Simulation summary

When the band of the bend of CH bonded to two C (mixed with the C-C stretch of CH bonded to two C; bend of CH bonded to two C and Si; the 4th highest in wavenumber of 7 such; one mode per cell) at the reacting site after the step Si-H* + CoCp2 → Si-C5H5* + CoH(C5H5) on Si(100)-(2×1), with one H on each dimer atom (1.2 nm² cell) is calculated with r2SCAN+rVV10 (remark: the product may have lower forms), the harmonic wavenumber is 978 cm-1 and the harmonic wavenumber with D in place of H is 772 cm-1.
We ran r2SCAN+rVV10 on the band of the bend of CH bonded to two C and Hf (the 6th highest in wavenumber of 6 such; 3 modes per cell) at the reacting site before the step O-Hf(C5H5)(NMe2)(OH)* + H2O → O-Hf(C5H5)(OH)2* + HNMe2 (earlier: HfCp(NMe2)3 binds at O-H and loses NMe2 as HNMe2, then H2O replaces the grafted group's NMe2 with OH, releasing HNMe2) on α-cristobalite SiO2(101) slab bearing 4.9 single silanols (≡Si-OH) per square nanometer of surface (1.6 nm² supercell) (remark: such values missed their lab check in r2SCAN+rVV10) and found that its harmonic wavenumber (intensity-weighted mean) is 819 cm-1 and its harmonic wavenumber with D in place of H is 634 cm-1.